Calculations on an isolated slab with 8 metal-atom layers built from bulk P42/nmc HfO2 in the (112) orientation (orientation given for a 3.6 × 3.6 × 5.2 Å bulk cell, excess oxygen bound as peroxide, 3 O per 36 Å² cell on each surface) with LDA on r2SCAN+rVV10 geometries (remark: not checked against measurements; it may have no barrier to the lower form; only metastable) yield a surface energy (mean of both faces, relative to the crystal and free O2 at 0 K) of 1.8 J/m², a ΔE vs. bulk m-phase (P21/c) and free O2 at 0 K of 638.0 meV per cation, an energy of the peroxide-bearing film minus that of the bare film and the O2 consumed, per added O of -0.051 eV and an abs. face-to-face vacuum-level offset of 0.00 eV. With r2SCAN on r2SCAN+rVV10 geometries, we obtain for a free-standing (111) film of 8 cation layers cut from monoclinic (P21/c) ZrO2 (bare) (remark: not checked against measurements) a surface energy (mean of both faces) of 1.3 J/m², an E_rel (reference: bulk monoclinic P21/c) of 258.3 meV per cation and an abs. face-to-face vacuum-level offset of 0.00 eV.